DFT results

| formula | symmetry | case | functional | remark | optical absorption edge taken at α = 1 μm⁻¹ [eV] |
|---|---|---|---|---|---|
| cubic Na3Ga3Te2O12 | Ia-3d | - | an independent-particle absorption spectrum (r2SCAN, shifted to HSE06's gap) | 0.57 eV above the gap | 4.57 |
| tetragonal AgIn2SbTe2 | I-4m2 | - | r2SCAN with independent particles and HSE06's gap, where absorption reaches 1 per μm | - | 0.70 |
| FeV2O6 | C2/m | - | r2SCAN+U with independent particles and r2SCAN+U's gap, where absorption reaches 1 per μm | - | 1.71 |
| orthorhombic Hf2ZrN4 | Cmcm | - | r2SCAN with independent particles and HSE06's gap, where absorption reaches 1 per μm | by direct transitions alone, 0.82 eV above the indirect gap | 1.58 |
| MgBeSe2 | I-42d | - | r2SCAN with independent particles and HSE06's gap, where absorption reaches 1 per μm | 0.59 eV above the gap | 4.25 |
| tetragonal Ga2SnTe | I-42d | gap: own, wavelength: 589, thickness: 500 | r2SCAN with independent particles and r2SCANh's gap, where absorption reaches 1 per μm | - | 0.85 |
| cubic zirconium pyrovanadate (ZrV2O7) | Pa-3 | - | r2SCAN+U with independent particles and r2SCAN+U's gap, where absorption reaches 1 per μm | by direct transitions alone, 0.14 eV above the indirect gap | 3.15 |
| monoclinic NaSbS2 | C2/c | gap: HSE06, wavelength: 589, thickness: 500 | r2SCAN+rVV10 with independent particles and HSE06's gap, where absorption reaches 1 per μm | 0.32 eV above the gap | 1.72 |
| CaHg(CO3)2 | R-3 | - | r2SCAN with independent particles and HSE06's gap, where absorption reaches 1 per μm | by direct transitions alone, 0.87 eV above the indirect gap | 4.65 |
| orthorhombic Ba2Cu3O5 | Cmmm | - | r2SCAN+U with independent particles and r2SCAN+U's gap, where absorption reaches 1 per μm | by direct transitions alone, 0.35 eV above the indirect gap | 1.44 |
| tetragonal Cu2BeSiTe4 | I-4 | - | r2SCAN with independent particles and HSE06's gap, where absorption reaches 1 per μm | by direct transitions alone, 0.54 eV above the indirect gap | 2.02 |
| rhombohedral CdGa4Sb4Se | R3m | - | r2SCAN with independent particles and HSE06's gap, where absorption reaches 1 per μm | - | 1.18 |
| orthorhombic RbLuZnSe3 | Cmcm | gap: own, wavelength: 589, thickness: 500 | r2SCAN with independent particles and r2SCANh's gap, where absorption reaches 1 per μm | - | 3.38 |
| tetragonal CuMnInSe3 | P-4 | - | r2SCAN+rVV10 with independent particles and HSE06's gap, where absorption reaches 1 per μm | - | 1.48 |
| tetragonal thorium oxide telluride (ThOTe) | P4/nmm | gap: own, wavelength: 589, thickness: 500 | r2SCAN with independent particles and HSEsol's gap, where absorption reaches 1 per μm | 0.74 eV above the gap | 1.38 |
| monoclinic Y4O4S3 | Cm | - | r2SCAN with independent particles and HSE06's gap, where absorption reaches 1 per μm | by direct transitions alone, 0.10 eV above the indirect gap | 3.52 |